Calculated properties

Cd2SnSe4 (I-42m) by PBEsol -> computed band gap 0.9 eV
Cs₂SeBr₆ (Fm-3m, cubic) by RS-DDH -> computed band gap 3.2 eV
Zr₆NiGa₂ (P-62m, hexagonal) by r2SCAN -> computed band gap 0.0 eV
Pt₂CoAl₃ (P4/mmm, tetragonal) by HISS -> computed band gap 0.0 eV